Q: What does r²SCAN+rVV10 give for Fe5AgSe2 (P4/mmm)?
A: The average volume per atom is 18.2 Å³ per atom.

Task: estimate the DFT (r2SCAN) result for Ca3TiRh4Sn12 (P4_2/mcm).
Answer: modulus of rigidity 37 GPa and modulus of elasticity 96 GPa